Simulation summary

Formula  Symmetry  Theory  Remark  Formation energy [eV/atom]
Pb2BiTaO6  Amm2  WC  doubtful: it includes the strain energy of another functional's geometry  -1.71
PtWSi  Amm2, no. 38  SevenNet-l3i5 (machine-learned potential)  doubtful: it relaxed to a cell whose proportions differ from the given one's by over 8%  -0.08
CSiO4  I41md, no. 109  SevenNet-l3i5 (machine-learned potential)  -  -1.82
Nb4RbO5F  P4/mmm, no. 123  SCAN  doubtful: it includes the strain energy of another functional's geometry  -2.61
Sc2Ge2S5  P-3m1  PET-MAD-S 1.6 (machine-learned potential)  doubtful: it includes the strain energy of another functional's geometry  -1.27
TaHfN2  P-6m2, no. 187  DFT-PBEsol  -  -1.59
Ti2SnPb3O9  Pm, no. 6  DFT-PBEsol  -  -2.06
SbAlO3  R3m, no. 160  MACE-MPA-0 (machine-learned potential)  -  -2.18